- CdAl4P4Te in R3m, -2% uniaxial strain along [11-20]: r2SCAN meta-GGA volume 22.5 Å³ per atom